a-SiBCN (8 at.% H, Si28B24N54C8H10 supercell), one NO molecule by r2SCAN on r2SCAN+rVV10 geometries (remark: not checked against measurements; the glass is a bond-switching model; the search can miss sites where the gas takes an electron or reacts; for the intact gas, which may also react with the glass; may be too low, as a cell with no path isn't counted; in some cells counted from a lower form of the glass, or what the saddle joins is unconfirmed, or the barrier is only a lower bound for its path, or the top is approximate, as no saddle converged, or a structure isn't fully relaxed, or another electronic state may be lower) -> barrier to diffusion (highest point of the easiest path through the glass, relative to the lowest site, median over 4 cells) 1.18 eV